- O vacancy with added N near the interface of La-doped HfO$_2$/SiO$_2$ on Si(001), 0.2 Å into the amorphous HfO2 from interface 2, the first interface of SiO2 with HfO2: HSE (remark: one site in one model; one charge is only metastable; this method missed its lab check) transition level above valence band of Si (+1/0) -1.59 eV, transition level above valence band of Si (0/-1) -0.30 eV
- P on Si's site near the interface of SiO2 on Si(001) (model 3), 0.3 Å into the Si from interface 1: HISS (remark: one site in one model; the same calculation in HSE06 missed its lab check) transition level above valence band of Si (+1/0) 1.36 eV